Simulation summary

| compound | case | method | remark | C-H distance in the transition state (breaking bond) [Å] | magnitude of the transition state's imaginary frequency (rigid slab) [cm-1] | net Bader charge on the adsorbate in the transition state [e] | zero-point correction to the forward barrier [eV] |
|---|---|---|---|---|---|---|---|
| the reaction CHC(C)O* → CC(C)O* + H* on Mo(321) | - | rev-vdW-DF2 | - | 1.64 | 1002 | -2.45 | -0.17 |
| cyclo[C(C(C)(CH2))CHCHC(CH2)CHCH](ads) → cyclo[C(C(C)(CH))CHCHC(CH2)CHCH](ads) + H(ads) on Ru(0001) | - | rev-vdW-DF2 | - | 1.66 | 847 | -1.24 | -0.18 |
| C2H5(a) → C2H4(a) + H(a) on the Rh(111) facet | - | rev-vdW-DF2 | - | 1.33 | 330 | 0.01 | -0.11 |
| dissociation of adsorbed CH2NH into adsorbed CHNH and an adsorbed H atom on Al-terminated γ-TiAl(110) | - | rev-vdW-DF2 | - | 1.45 | 678 | -1.87 | -0.12 |
| H loss from cyclo[C(CHC)CCHCHCH]* to the surface, giving cyclo[C(CHC)CCCHCH]* + H*, on Ir(111) | - | rev-vdW-DF2 | - | 1.49 | 766 | -0.61 | -0.14 |
| formation of CH3C(O)CHC(CH2)O* and H* from acac* on the Ni(111) slab | acac: acetylacetonate | rev-vdW-DF2 | - | 1.47 | 788 | -0.83 | -0.15 |
| the reaction Ni(Cp)* → Ni(cyclo[CCHCHCHCH])* + H* on Ni/Si-terminated NiSi(111) | - | rev-vdW-DF2 | a much lower path may exist | 1.36 | 687 | -1.63 | -0.23 |
| dissociation of adsorbed CH3CH(CH2)CH3 into adsorbed CH3C(CH2)CH3 and H on the Al/Ir-terminated IrAl(110) surface | - | rev-vdW-DF2 | - | 1.73 | 552 | -0.02 | -0.16 |
| HCN(a) → CN(a) + H(a) on the Cu(111) facet | - | rev-vdW-DF2 | - | 1.51 | 956 | -0.53 | -0.17 |
| C–H bond cleavage in adsorbed cyclopentadiene to give adsorbed Cp and H on N/Ti-terminated TiN(100) | - | rev-vdW-DF2 | - | 1.39 | 1181 | -0.16 | -0.15 |
| the reaction CH3* → CH2* + H* on Si-terminated C49-TiSi2(021) (axes a < c < b) | - | rev-vdW-DF2 | - | 1.79 | 566 | -1.29 | -0.16 |
| CH2N_ads → HCN_ads + H_ads on aluminum-terminated Al3Ta(110) | - | rev-vdW-DF2 | - | 1.88 | 759 | -2.30 | -0.20 |
| elementary step CH3C(CH)CH* → CH3C(C)CH* + H* on the N-terminated (10-11) surface of ε-phase TaN | - | rev-vdW-DF2 | the barrier may be far too high, as the path may not begin at the reactant's lowest pose | 1.60 | 837 | -0.86 | -0.13 |
| the reaction CH2C(CH)CH2* → CH2C(CH)CH* + H* on Ru/Si-terminated CsCl-type RuSi(110) | - | rev-vdW-DF2 | - | 1.67 | 826 | -1.71 | -0.14 |
| dissociation of adsorbed CH3CHCH2 into adsorbed CH3CHCH and H on the Al/Rh-terminated RhAl(110) surface | - | rev-vdW-DF2 | - | 1.70 | 717 | -0.42 | -0.17 |
| the reaction CHC* → C2* + H* on Si-terminated IrSi(011) (axes b < a < c) | - | rev-vdW-DF2 | - | 1.60 | 920 | -0.99 | -0.17 |